Simulation summary

tetragonal (P42/nmc) HfO2 with Si on 6.25% of the cation sites, stress-free, one quasi-random Hf30Si2O64 cell by HSE (remark: not checked against measurements; the tetragonal cell is distorted, and is tetragonal only on average) -> calculated energy gap (counting any defect levels) 6.2 eV
wurtzite ZnO with Li on 25% of the cation sites and Sc on 25% of the cation sites, stress-free, one quasi-random Zn24Li12Sc12O48 cell by GGA-PBEsol (remark: the same calculation in HSE06 missed its lab check) -> calculated energy gap (counting any defect levels) 1.5 eV